Calculated properties

| formula | symmetry | functional | result |
|---|---|---|---|
| tetragonal Ag2CuAsSe4 | I-4, tetragonal | DFT-PBEsol | ρ 5.89 g/cm3; ΔE vs. competing phases 39 meV/atom; density of states at the Fermi level 0.12 per eV per atom |
| tetragonal Pr2Co3RuSi4 | P-4m2, tetragonal | DFT-r2SCAN | ρ 6.91 g/cm3; ΔE vs. competing phases 5 meV/atom; density of states at the Fermi level 0.45 per eV per atom |
| rhombohedral YFe | R-3m, rhombohedral | DFT-r2SCAN | ρ 5.09 g/cm3; ΔE vs. competing phases 153 meV/atom; cohesion energy 4.25 eV per atom; density of states at the Fermi level 0.96 per eV per atom |
| monoclinic Y2Hf2N3 | C2/m, monoclinic | DFT-r2SCAN | ρ 9.03 g/cm3; ΔE vs. competing phases 45 meV/atom; cohesion energy 6.72 eV per atom; density of states at the Fermi level 0.29 per eV per atom |